DFT results

formula; symmetry; case; method; remark; result
SrCuGaN(100) surface; P4/nmm; 11.2 Å thick layer; OFR2; -; calculated E_g 0.00 eV
Be2ZnSe3; Cc; sulfur replacing selenium (S_Se) (site 1 of 3), substitution level 1/18; hybrid DFT (HSE06); doubtful: it includes the strain energy of another functional's geometry; substitution energy E_sub -0.31 eV
Ba3SrSi6; Amm2; -; DFT-PBEsol; -; electronic density of states near the Fermi level (within about 0.4 eV) 0.479 states/eV per atom
Ba2CN2I2(010) surface; C2/m; 4.7 Å thick layer; DFT-PBEsol; -; calculated E_g 3.26 eV
Co2B (dicobalt boride); I4/mcm; tantalum replacing cobalt (Ta_Co), substitution level 1/16; r2SCAN+rVV10; -; substitution energy E_sub 0.21 eV
Ni6AgS8; R-3; bromine replacing sulfur (Br_S) (next to 1 Ag and 3 Ni), substitution level 1/16; SOGGA; -; electronic density of states near the Fermi level (within about 0.4 eV) 0.610 states/eV per atom
Cu2PdSn; Pmn2_1; neutral palladium-on-tin antisite (Pd_Sn), 32-atom simulation cell; BEEF-vdW; -; electronic density of states near the Fermi level (within about 0.4 eV) 0.368 states/eV per atom
Ba2UMnO6; Fm-3m; -; DFT-PBEsol; -; net magnetic moment μ 0.50 Bohr magnetons per atom
Hf6InPb; P-6m2; -; DFT-PBEsol; -; bulk modulus B_0 115 GPa
D019 TiCo3(0001) surface; -; 8.2 Å thick layer; DFT (r2SCAN); doubtful; "electronic density of states near the Fermi level (within about 0.2 eV) 0.891 states/eV per atom; spin polarisation near the Fermi level -70.20 %; maximum local spin moment 1.658 μ_B"
Nb6RhAu; Pm-3; neutral Au vacancy, 32-atom cell, from the pure elements; DFT-PBEsol; -; defect formation enthalpy ΔH_f 3.72 eV
Mg3CdF8; Cmmm; neutral magnesium vacancy defect (Vac_Mg) (site 2 of 2), 24-atom supercell, referenced to the pure elements; DFT (r2SCAN); doubtful: it includes the strain energy of another functional's geometry; defect formation enthalpy ΔH_f 13.66 eV
UNi2As2; P4/nmm; (100) surface, 6.2 Å film; DFT (r2SCAN); doubtful; workfunction 4.28 eV
Ti4SiN2; Cmcm; -; PBEsol+DMFT; -; calculated E_g 0.00 eV
MoW3Pt8; Immm; -; DFT (r2SCAN); -; "electronic density of states near the Fermi level (within about 0.4 eV) 0.705 states/eV per atom; mixing enthalpy with respect to P6/mmm MoPt2 and P6/mmm WPt2 -0.674 meV/atom"
Ti2RhC(11-20) surface; R-3m; 8.9 Å thick layer; hybrid DFT (HSE06); -; calculated E_g 0.00 eV